tetragonal Ag1 Ni5 Te8 (#119), neutral silver antisite on the nickel site (Ag_Ni) (4-fold site), supercell size: 28 atoms, reference: pure elements by SCAN+rVV10 (remark: doubtful: it includes the strain energy of another functional's geometry) → formation energy -0.06 eV